Calculated properties

## orthorhombic Ni₁₀SnSiSe₄ [Cmmm], under uniaxial strain of -0.8% in the [001] direction
N12 results
average DOS within approximately ±0.4 eV of the Fermi level: 0.593 states/eV per atom

## V2Mn2FeAl [Cmcm]
GGA-PBEsol results
average DOS within approximately ±0.4 eV of the Fermi level: 1.195 states/eV per atom
DOS spin polarization near EF: 25.93 %
polycrystalline shear modulus in the Voigt-Reuss-Hill approximation: 88.89 GPa
VRH Young's modulus: 234.2 GPa
highest spin moment of any atom: 1.469 Bohr magnetons
Poisson's ratio (Voigt–Reuss–Hill average): 0.318

## monoclinic Bi₂GaSbTe₆ [Pm], Pm configuration, 30% heteroatomic pairs
rVV10 results
average DOS within approximately ±0.4 eV of the Fermi level: 0.335 states/eV per atom

## Fe3Pd5 [Cmmm], spins alternating (100) planes
r²SCAN results
average DOS within approximately ±0.4 eV of the Fermi level: 0.691 states/eV per atom
highest spin moment of any atom: 3.449 Bohr magnetons
relative energy vs. the run started from ferromagnetic order: 27.58 meV per Fe atom

## triclinic Ti₂VTe₄ [P1̄], biaxially strained by +0.8% in the (001) plane
GGA-PBEsol results
average DOS within approximately ±0.4 eV of the Fermi level: 0.756 states/eV per atom
highest spin moment of any atom: 1.867 Bohr magnetons
E_strained − E_unstrained: 0.909 meV per atom
average in-plane normal stress (+ tensile, − compressive): 0.757 GPa

## tetragonal MnRh₂Cd₄ [P4/mmm]
GGA-PBEsol results
average DOS within approximately ±0.4 eV of the Fermi level: 0.550 states/eV per atom
polycrystalline shear modulus in the Voigt-Reuss-Hill approximation: 31.01 GPa
VRH Young's modulus: 85.21 GPa
elastic tensor component C11: 167.6 GPa
elastic tensor component C12: 61.21 GPa
elastic tensor component C13: 106.7 GPa

## triclinic CoIrSb₂O₈ [P1̄], +1.5% biaxial (010) strain at constant perpendicular cell length
GGA-PBEsol results
average DOS within approximately ±0.4 eV of the Fermi level: 0.523 states/eV per atom
E_strained − E_unstrained: 3.437 meV per atom
average in-plane normal stress (+ tensile, − compressive): 3.557 GPa

## orthorhombic Sn₃Pb₃C₄Ge₂ [Pmm2]
r²SCAN results
average DOS within approximately ±0.4 eV of the Fermi level: 0.138 states/eV per atom

## CaRu₄Sb₁₂ skutterudite
GGA-PBEsol results
remark: doubtful: the average over energy may be far from the value at the Fermi level itself, and can even change the other way
average DOS within approximately ±0.4 eV of the Fermi level: 0.644 states/eV per atom

## monoclinic Mn₃NiAl₄ [C2/m]
GGA-PBEsol results
average DOS within approximately ±0.4 eV of the Fermi level: 0.732 states/eV per atom
DOS spin polarization near EF: -44.42 %
highest spin moment of any atom: 2.037 Bohr magnetons
relative energy vs. Pmmm ordering: 1.420 meV per atom

## trigonal Zr₂Pt₂Se₇Te [P3m1], sheared by +3.6% between the [11̄00] and [112̄0] axes
rev-vdW-DF2 results
average DOS within approximately ±0.4 eV of the Fermi level: 0.291 states/eV per atom
E_strained − E_unstrained: 4.258 meV per atom
shear stress τ: 1.602 GPa

## orthorhombic Ti₃VSiC₂ [Cmcm], using the HfTi₃SiC₂ cell parameters
r2SCAN+SOC results
average DOS within approximately ±0.4 eV of the Fermi level: 0.468 states/eV per atom

## hexagonal Ga₅Sb₃S [P6₃/mcm]
r²SCAN results
average DOS within approximately ±0.4 eV of the Fermi level: 0.415 states/eV per atom

## orthorhombic Nb₂AlGa [F222]
r²SCAN results
average DOS within approximately ±0.4 eV of the Fermi level: 0.335 states/eV per atom

## orthorhombic Pt₂SiSn [Fdd2]
GGA-PBEsol results
average DOS within approximately ±0.4 eV of the Fermi level: 0.395 states/eV per atom
polycrystalline shear modulus in the Voigt-Reuss-Hill approximation: 36.81 GPa
VRH Young's modulus: 102.7 GPa
Poisson's ratio (Voigt–Reuss–Hill average): 0.394
polycrystalline longitudinal sound velocity: 4.077 km s⁻¹
S-wave velocity of the polycrystalline material: 1.702 km s⁻¹

## monoclinic Ni₄AgPdSn₈ [C2/m], biaxially strained by -3% in the (001) plane
HSE results
average DOS within approximately ±0.4 eV of the Fermi level: 0.268 states/eV per atom
average in-plane normal stress (+ tensile, − compressive): -5.323 GPa

## Y6FeO12 [R-3]
GGA-PBEsol results
average DOS within approximately ±0.4 eV of the Fermi level: 0.476 states/eV per atom
DOS spin polarization near EF: -27.01 %

## orthorhombic La₂AsSe [Fmmm]
GGA-PBEsol results
average DOS within approximately ±0.4 eV of the Fermi level: 0.424 states/eV per atom
relative energy vs. Pmmn ordering: -1.894 meV per atom

## orthorhombic Nb₁₅Co [Cmmm]
r²SCAN results
average DOS within approximately ±0.4 eV of the Fermi level: 1.141 states/eV per atom

## trigonal Sn₅SSe₅Te₄ [P3m1], biaxially strained by -2% in the (0001) plane
r2SCAN+D3(BJ) results
average DOS within approximately ±0.4 eV of the Fermi level: 0.262 states/eV per atom
E_strained − E_unstrained: 7.626 meV per atom
average in-plane normal stress (+ tensile, − compressive): -2.224 GPa

## monoclinic MgCd₃Se₄ [P2₁/m], using the MgCd₃S₄ cell parameters
DFT-LDA results
average DOS within approximately ±0.4 eV of the Fermi level: 0.211 states/eV per atom

## tetragonal RhCo₃Ni₂Cu₆ [I4/mmm]
DFT-LDA results
average DOS within approximately ±0.4 eV of the Fermi level: 1.246 states/eV per atom
DOS spin polarization near EF: -63.40 %
highest spin moment of any atom: 1.556 Bohr magnetons

## tetragonal LiZrCoPb [P4/nmm]
r2SCAN+rVV10 results
average DOS within approximately ±0.4 eV of the Fermi level: 0.676 states/eV per atom

## trigonal Ir₂CoPdSi₂ [P3m1], -3% biaxial (0001) strain at constant perpendicular cell length
HSE results
average DOS within approximately ±0.4 eV of the Fermi level: 0.278 states/eV per atom
DOS spin polarization near EF: -12.15 %
highest spin moment of any atom: 2.144 Bohr magnetons